A neutral Ca-on-Cu antisite in CaCuO2 [P4/mmm] (32-atom cell, from the pure elements) was studied in PBEsol, where its formation energy equals -2.8 eV.

Within PBEsol, the cubic Sn3Y(111) surface (film thickness 5.4 Å) is found to have a surface energy of 0.6 J/m².

Within LDA, InAlI6O18 [P3, #143] (remark: doubtful: it includes the strain energy of another functional's geometry) is found to have an energy of mixing from AlI3O9 and InI3O9 in the P63 structure of 5.891 meV/atom.

Within MACE-MPA-0 (machine-learned potential), a sheet of MoSeTe [Pm] (1 layer) (remark: doubtful: it includes the strain energy of another functional's geometry) is found to have a formation energy of -0.4 eV per atom.

Within PBEsol, the RuMo(11-20) surface [P-6m2, #187] (film thickness 6.8 Å) is found to have a density of states within about 0.2 eV of the Fermi level of 1.205 states/eV per atom.

Within LDA, Hg2Cd5Mg3S2Se8 [Pm, #6] (remark: doubtful: the gap is so narrow that the bands may be inverted) is found to have a hole mass (harmonic mean over directions) of 0.127 m_e.

Within MACE-MPA-0 (machine-learned potential), Al7Ni6Ru [P4/mmm, #123] is found to have a formation energy of -0.7 eV per atom.

the Ni3Co2Fe(110) surface [P4mm, #99] (film thickness 5.2 Å) was studied in PBEsol, where its mean distance to the nearest neighbour equals 2.414 Å, its distance between the film's outermost nuclei equals 3.523 Å and its shortest distance between two atoms equals 2.402 Å.

Within r²SCAN, the (010) surface of Li2GaAlO4 [C2/m] (7.2 Å film) is found to have an ionization energy of 6.1 eV.

A two-dimensional crystal of α-PtO2 [P-3m1, #164] (1-layer slab) was studied in LDA, where its electron affinity equals 5.4 eV.

the Fe2P-type BaCl2(10-10) surface (film thickness 20.7 Å) was studied in r²SCAN, where its ionization energy equals 7.2 eV.

The (10-11) surface of K3P [P63/mmc] (8.9 Å film) was studied in PBEsol (remark: doubtful: the gap is so narrow that the bands may be crossed or inverted), where its calculated band gap equals 0.0 eV.